With transition-state theory on r²SCAN+rVV10 (no better than guessing on published processes), we obtain for the initial uptake of tetrakis(ethylmethylamido)hafnium after the inhibitor bis(dimethylamino)dimethylsilane (100 Pa; a layer with a one-molecule gap in each cell wherever it stays) on clean (111) surface of copper in comparison with amorphous SiO2 bearing 4.1 OH per square nanometer (under 10 Pa of precursor) (remark: this method missed its lab check on sticking probabilities; first steps on ideal surfaces, not a film's selectivity; one patch of a glass that a learned potential made; the slab has a lower form; this approach missed its lab check on selectivity; uptake on Cu(111) may be too high; uptake on SiO2 may be too high) a log10 of the uptake rate ratio of Cu(111) to SiO2 at 150 °C of 0.6, a log10 of the uptake rate ratio of Cu(111) to SiO2 at 250 °C of 1.8 and a log10 of the uptake rate ratio of Cu(111) to SiO2 at 350 °C of 2.6.